DFT results

Compound & System & Theory & Remark & Arrhenius activation energy of molecular desorption (250 °C) [eV] & Log10 of the rate constant of molecular desorption in s⁻¹ (150 °C) & Log10 of the rate constant of molecular desorption in s⁻¹ (250 °C) & Log10 of the rate constant of molecular desorption in s⁻¹ (350 °C) \\
\hline
a-SiO$_2$ with an OH site density of 4.1 sites/nm² & (cyclopentadienyl)tris(dimethylamido)zirconium adsorbed, lateral cell area: 1.45 nm² & transition-state theory on rev-vdW-DF2//r²SCAN+rVV10 & not checked against measurements; one patch of a glass that a learned potential made; the slab has a lower form & 1.14 & 7.8 & 10.4 & 12.2 \\